Simulation summary

Ru₈GeSi₇ in P4/mmm, antimony-on-silicon substitution (site 5 of 5), Sb doping level: 14.3% by DFT (PBEsol) → average DOS within approximately ±0.4 eV of the Fermi level 0.277 states/eV per atom
Ta7Rh6 in R-3m, (10-11) surface, 8.8 Å film by DFT (PBEsol) → average DOS within approximately ±0.2 eV of the Fermi level 1.148 states/eV per atom
MnSe in Amm2, antimony-on-selenium substitution (5-fold site), 1-in-12 replacement by HSE06 hybrid DFT → calculated largest gap near E_F 1.086 eV, calculated ε(lowest unoccupied) − ε(highest occupied) 0.426 eV, M_tot per cell 1 μB, highest spin magnetic moment among all atomic sites 4.430 μB; vs measured: undoped MnSe (NaCl type, Fm-3m): band gap 2.5 eV
Pd₅NbMg₄ in P4/mmm, neutral missing palladium atom (site 2 of 3), 40-atom supercell, referenced to the pure elements by PET-OMat-S (machine-learned potential) → ΔE_f 2.19 eV
Y3Sc2In2N7 in Imm2, neutral Y vacancy (site 3 of 3), 28-atom cell, from the pure elements by MACE-MPA-0+D3(BJ) (machine-learned potential) → ΔE_f 7.34 eV
MoCs₂OBr₅ in I4mm, nitrogen-on-oxygen substitution, 1-in-4 replacement by DFT-LDA (remark: doubtful: the moment doesn't fit the electron count, so bands are partly filled on this k-mesh) → calculated largest gap near E_F 0.307 eV, calculated ε(lowest unoccupied) − ε(highest occupied) 0.017 eV
Sc₂Ba₃Sb₄ in C2/m, neutral missing antimony atom (3-fold site), 36-atom supercell, referenced to the pure elements by MACE-MPA-0 (machine-learned potential) → ΔE_f 3.20 eV
CuKO₂(1 0 0) in Cmcm, t_film = 4.5 Å by DFT (PBEsol) → ionization potential (IP) 3.30 eV
AuAgTa₄ in P1 by r2SCAN meta-GGA → volumetric mass density 15.98 g/cc, mean nearest-neighbor separation 2.775 Å, average distance from Au to its 14 nearest neighbors 3.058 Å, average distance from Ag to its 14 nearest neighbors 3.061 Å
IrGeSe in P21, (001) surface, 14.2 Å film by rev-vdW-DF2 → WF 4.92 eV
Cu₃NiCo(1 1 0) in I4mm, t_film = 5.3 Å by DFT (PBEsol) → magnetization M 0.48 Bohr magnetons per atom
Y₃Si₂ in P4/mbm, neutral interstitial helium atom, 30-atom supercell, Y-rich conditions by DFT-LDA (remark: doubtful: it includes the strain energy of another functional's geometry) → ΔE_f 1.36 eV
Nb2CrFe2Ru in C2/m by PET-OMat-S (machine-learned potential) → E_form -0.10 eV/atom
SrMg2Sn2 in P4/nmm, (100) surface, 7.1 Å film by MS-PBEl → ionization potential (IP) 2.96 eV
Al₆Cu₇(101̄1) in R3̄m, t_film = 8.3 Å by DFT (PBEsol) → average DOS within approximately ±0.2 eV of the Fermi level 0.341 states/eV per atom
Nb4Cu3 in Cmmm, Hf substituting for Nb (15-fold site), 1 in 16 by r2SCAN meta-GGA → lattice constant a 4.960 Å, cell parameter along the b axis 8.594 Å, length of lattice vector c 5.029 Å, average nearest-neighbor distance at the 15-coordinate dopant site 2.989 Å, per-atom volume change ΔV/V_0 0.759 %